First-principles data

## rhombohedral Lu2Pt2BiSb (R3m, rhombohedral)
DFT (PBEsol) results
mean atomic volume: 23 Å^3/atom

## orthorhombic CoNi3Si8 (Cmmm, orthorhombic)
DFT (PBEsol) results
density of states within about 0.4 eV of the Fermi energy: 0.191 states/eV per atom

## orthorhombic titanium orthosilicate(100) (Cmmm, orthorhombic), film thickness 6.2 Å
DFT-LDA results
surface formation energy: 0.9 J/m2

## monoclinic NbWSe4 (Cm, monoclinic), 2D slab, 1L
DFT-LDA results
work function: 5.6 eV

## monoclinic Cr3Fe4(100) (C2/m, monoclinic), film thickness 8.3 Å
DFT (PBEsol) results
remark: doubtful
total magnetic moment per atom: 1.5 μB/atom

## monoclinic InAlS3 (Cm, monoclinic), 2D slab, 1L
r2SCAN+D4 results
remark: doubtful
ionization potential: 6.8 eV

## orthorhombic Ag2PdSn(100) (Pmn21, orthorhombic), film thickness 4.7 Å
DFT (PBEsol) results
surface formation energy: 0.9 J/m2

## columbium
DFT (PBE) results
shear modulus (VRH average): 28.22 GPa
Hill Young's modulus E_H: 80.23 GPa
C11: 249.1 GPa
C12: 131.0 GPa
C44: 16.35 GPa
polycrystalline Poisson's ratio ν (Hill average): 0.421
experiment: shear modulus = 37.5 GPa (bcc, polycrystal, 298 K, commercial purity), Young's modulus = 103 GPa, C11 = 252.7 GPa (bcc, single crystal), C12 = 132 GPa (bcc), C44 = 29 GPa (bcc, single crystal, 300 K, adiabatic), Poisson's ratio = 0.38 (annealed)

## trigonal SnPt2S6 (P-31m, trigonal), 2D slab, 1L
r2SCAN+rVV10 results
ionization potential: 6.7 eV

## tetragonal Au2CuSn(110) (P4mm, tetragonal), film thickness 5.0 Å
DFT (PBE) results
work function: 4.6 eV

## monoclinic Sc2Nb2AuAg (Cm, monoclinic)
r2SCAN meta-GGA results
mean atomic volume: 19 Å^3/atom

## InGa3Se4 (Pm)
PBE+D3(BJ) results
electron effective mass m*: 0.09 mₑ